Calculated properties

When CaTiH4 (R-3m) (on the lattice of SrTiH4) is calculated with HISS, the density of states within about 0.2 eV of the Fermi level is 0.177 states/eV per atom, the shear modulus (Hill average) is 49.32 GPa, the Young's modulus (Hill average) is 112.5 GPa, the elastic constant C11 is 110.3 GPa, the elastic constant C12 is 25.00 GPa and the elastic constant C13 is 17.63 GPa.
We ran r²SCAN on HfTa<sub>3</sub>Zn<sub>8</sub> (P3m1) and found that its density of states within about 0.4 eV of the Fermi level is 0.688 states/eV per atom.
We ran PET-OMat-S (machine-learned potential) on Ba2InP2 (Cmc21) and found that its energy of formation is -0.80 eV per atom.
When PtP (R-3m) (-3% biaxial strain in the (0001) plane) is calculated with PET-MAD-S 1.6 (machine-learned potential), the volume is 16.7 Å³ per atom.
We ran GGA-PBEsol on Sc<sub>3</sub>Rh<sub>2</sub>Pt (P4/mmm) (-3% biaxial strain in the (001) plane, other dimensions held) (remark: doubtful: the k-mesh, or the interpolation on it, may be too coarse) and found that its density of states within about 0.2 eV of the Fermi level is 0.427 states/eV per atom, its energy relative to the unstrained cell is 34.45 meV/atom and its mean in-plane stress, positive in tension is -11.76 GPa.
When MgCd<sub>2</sub>Hg<sub>2</sub>S<sub>5</sub> (R3m) (at 8 GPa) is calculated with HSE, the calculated smallest direct gap is 1.627 eV.
When Gd<sub>2</sub>Ni<sub>8</sub>SiGe (Immm) is calculated with r²SCAN, the energy of formation is -0.51 eV per atom.
We ran GGA-PBEsol on Co<sub>5</sub>PdAl<sub>6</sub> (Cmmm) (+1% uniaxial strain along [010]) and found that its net moment is 0.10 μB per atom.
We ran PET-MAD-S 1.6 (machine-learned potential) on V2AlC MAX phase (P63/mmc) (-1.6% biaxial strain in the (11-20) plane) and found that its volume is 11.5 Å³ per atom.
We ran GGA-PBEsol on Ca2SiTe4 (P2/m) and found that its density is 4.994 g/cm³ and its mean distance to the nearest neighbour is 2.900 Å.
When TiRe3S4Se4 (P3m1) is calculated with HSE06+D3(BJ), the density of states within about 0.4 eV of the Fermi level is 0.559 states/eV per atom.
We ran HSE on BAs (P4<sub>2</sub>/mnm) and found that its mean electron mass is 0.35 electron masses.
When KNaPH (P3m1) (+3% uniaxial strain along [11-20], other dimensions held) is calculated with r2SCAN+D3(BJ), the calculated band gap is 1.43 eV.
We ran HSE on AgYIn2I6 (R3) (remark: doubtful: the cell's symmetry or starting geometry may have kept it from a lower structure) and found that its energy of formation is -0.98 eV per atom.
When ReCoSi (P-62m) is calculated with MACE-MPA-0 (machine-learned potential), the energy of formation is -0.31 eV per atom.
We ran PET-OMat-S (machine-learned potential) on V<sub>4</sub>Co<sub>4</sub>SiGe<sub>3</sub> (P-43m) and found that its volume is 13.8 Å³ per atom.